DFT results

crystal; symmetry; system; method; calculated energy gap [eV]; measured
tetragonal B2CSe; I-42d, no. 122; -; HSE06 hybrid DFT; 1.57; -
Cs2SiH6; Fm-3m; start: HSE06; GW (G₀W₀@HSE06); 5.11; -
CsFeSiO4; Cc; -; r2SCAN meta-GGA; 2.63; -
Mg3Au; P63cm; -; r2SCAN meta-GGA; 0.00; -
hexagonal Be2N2Zn; P63mc, no. 186; -; HSE06 hybrid DFT; 3.65; -
K2PbO3; P63/mcm; -; r2SCAN meta-GGA; 1.68; -
rhombohedral O7P2Si; R-3, no. 148; -; r2SCAN meta-GGA; 6.98; -
cubic Ir2Mg; Fd-3m, no. 227; -; r2SCAN meta-GGA; 0.00; -
orthorhombic Cl2O·H2O; Imm2, no. 44; -; r²SCAN+D4; 2.33; -
orthorhombic AsFeMn3Sn; Pmm2, no. 25; -; r2SCAN meta-GGA; 0.00; -
monoclinic MoNa4O4; C2/m, no. 12; -; r2SCAN meta-GGA; 1.25; -
tetragonal Li6O5Ti; I4mm, no. 107; -; DD-r²SCANH; 6.46; -
orthorhombic ordered Cs0.75Rb0.25Pb; Cmcm, no. 63; -; HSE06 hybrid DFT; 0.44; -
TlOCN; Ima2; -; r2SCAN meta-GGA; 2.83; -
monoclinic BiBrCdS2; C2/m, no. 12; -; DD-r²SCANH with spin-orbit coupling; 2.40; -
triclinic NaTe4; P-1, no. 2; -; HSE06 hybrid DFT; 0.00; -
cubic As3La4; I-43d, no. 220; -; r2SCAN meta-GGA; 0.00; band gap 0 eV (anti-Th3P4 type, a metal, no gap)
orthorhombic O8Ta2W; Pmma, no. 51; -; r²SCANh; 2.72; -
tetragonal I2O2Sr2Zn; I4/mmm, no. 139; -; HSE06 hybrid DFT; 3.08; -
monoclinic Au2Br6Pt; C2/m, no. 12; -; HSE06 hybrid DFT; 1.45; -
tetragonal InNaTe2; I-4m2, no. 119; -; HSEsol; 1.04; -
cubic Cl3TlV; Pm-3m, no. 221; -; HSE06 hybrid DFT; 3.62; -
orthorhombic BaH2Si; Pnma, no. 62; -; HSE06 hybrid DFT; 0.47; -
NaUN2; I41/amd; -; DFT (PBE); 0.24; -
orthorhombic BCoCr; Pnma, no. 62; -; DFT (PBE); 0.00; -
tetragonal AgBr3Cs; I4/mmm, no. 139; -; HSEsol; 0.15; -
rhombohedral Bi4S2Te; R3m, no. 160; -; r2SCAN meta-GGA; 0.00; -
cubic GeIn7IrO8; F-43m, no. 216; -; DFT (PBE); 0.44; -
orthorhombic NiSbZr; Pnma, no. 62; -; DFT (PBE); 0.00; -
orthorhombic PdPt2Sn3Ti3; Imm2, no. 44; -; HSE06 hybrid DFT; 1.08; -
orthorhombic BiClLa4O4; Cmmm, no. 65; -; HSE06 hybrid DFT; 2.38; -
VMnSb2; P-3m1; -; r²SCAN+rVV10; 0.00; -